We ran r2SCAN+rVV10 with HSE06 band edges on the Te vacancy in silver zinc gallium telluride AgZnGaTe3 in Cm, no. 8 (site 2a at 0.5 0 0.73) and found that its zero-phonon line for hole capture in charge state -1 is 0.59 eV, its lattice reorganization energy λ (h⁺ capture, initial q = -1) is 0.31 eV, its mean phonon energy Eph for capture of a hole by the -1 charge state is 9 meV, its lower bound on the Huang–Rhys factor S for hole capture in charge state -1 is 33.2 and its classical energy barrier for hole capture by multiphonon emission at charge -1 is 0.06 eV.
We ran r2SCAN+rVV10 on the (100) face of La4IrSe2S in P2/m, no. 10 (top layer a half layer of SeS, then La) and found that its vertical relaxation of surface sulfur (negative towards the centre of the slab) is -0.21 angstrom and its vertical relaxation of surface selenium (negative towards the centre of the slab) is -0.10 angstrom.